Calculated properties

Bi3SbSTe5 (space group R3m); vdW-DF; reciprocal of the direction-averaged inverse hole effective mass 0.873 m_e
Rb2CuAuCl2Br4 (space group I4/mmm), at p = 1 GPa; DFT-HSE06; unit-cell edge length a 7.482 Å; unit cell dimension c 10.65 Å; crystal density 4.580 g cm⁻³; average distance from each atom to its closest neighbor 2.626 Å; relative change in volume ΔV/V0 -6.663 %
Sb2AsS2 (space group C2/m), (100)-plane biaxial strain: +4.5%; MN12-SX; computed direct gap Eg,dir 0.983 eV
RhCo4NiGa2 (space group R-3m); SevenNet-l3i5 (machine-learned potential); min. optical phonon freq. at Γ (imag. as negative) 64.56 1/cm
Ba2InSnAs (space group P21/m); MACE-MPA-0 (machine-learned potential); formation energy per atom -0.77 eV/atom
Re3P (space group I-4); DFT-r2SCAN; formation energy per atom -0.05 eV/atom
Al2Ga2Se3Te3 (space group P2/m); rev-vdW-DF2; formation energy per atom -0.42 eV/atom
Cs4PtO4 (space group C2/m); DFT-r2SCAN; minimum first-shell distance around O 1.947 Å; distance from oxygen to the furthest atom in its first coordination sphere 1.947 Å
FeNi (space group R-3m); DFT-PBEsol; crystal density 8.823 g cm⁻³; average distance from each atom to its closest neighbor 2.474 Å; unit-cell edge length a 2.474 Å; unit cell dimension c 12.20 Å; shortest interatomic distance involving Ni 2.474 Å [experiment: FeNi (tetrataenite, P4/mmm): density 8.28 g/cm³]
SrPd2GeP (space group I4mm); SevenNet-l3i5 (machine-learned potential); cell volume per atom 19.2 Å³ per atom
Zr4PdNi (space group I422); HSE12; computed Eg 0.00 eV
Be3Zn4S5Se2 (space group R3m), shear strain of +6.75% between the [1-100] and [0001] directions; DFT-r2SCAN; reciprocal of the direction-averaged inverse hole effective mass 0.556 m_e; strain energy Es 9.385 meV atom⁻¹; tangential stress 2.435 GPa
Sc2CuAlO5 (space group P3m1), lattice fixed to that of Sc2CuGaO5; MS-B86bl; computed direct gap Eg,dir 0.155 eV
Sn4HfS4Se6 (space group P3m1); DFT (LDA) (remark: doubtful: it includes the strain energy of another functional's geometry); formation energy per atom -0.61 eV/atom
SrAg2S2 (space group I41/amd), +0.75% uniaxial strain along [100]; DFT-r2SCAN; me* 0.28 m_e
VMnIr2 (space group P4/mmm); MACE-MPA-0 (machine-learned potential) (remark: without LO-TO splitting); top zone-centre optical mode 219 1/cm